Within r²SCAN, ScInBiO2 (space group I4mm) (-1.2% biaxial strain in the (001) plane) is found to have a DOS within ~0.2 eV of EF of 0.184 states/eV per atom, an E(ε) − E(0) of 3.307 meV/atom and an average in-plane normal stress (+ tensile, − compressive) of -2.519 GPa.